DFT results

DD-PBE0 on HSE06 geometries run on m-ZrO2, F(O)-H(i) complex, charge +1, spin 1/2, on the O site with 3 Zr at a mean 2.09 Å, about C1 symmetry, nucleus: Zr with 7 O at 2.07 to 2.31 Å, 3.31 Å from the atom with the most spin (remark: hardly checked against measurements for such a metal; this charge is never the stable one; the orbital term is left out, and may be large; the isotropic part lacks core polarization) finished: b(⁹¹Zr) (axial hf coupling, A∥ = a + 2b) = -1.71 MHz